Calculated properties

## Pb0.743Sn0.257Te (Fm-3m, #225), random substitutional alloy
hybrid DFT (HSE06) results
calculated band gap: 0.82 eV

## Ge0.927C0.073 (Fd-3m, #227), random substitutional alloy
hybrid DFT (HSE06) results
calculated band gap: 0.12 eV